Computed values

formula	case	theory	remark	E_b relative to 4 free H atoms (positive if bound), at fixed charge q = +1 [eV]
a Si vacancy with added 4 H near the interface of Si4O5N2 on Si(001)	1.0 Å into the Si from interface 1	HSE	one site in one model; the defect moves or rebonds away from this site; not checked against measurements	10.47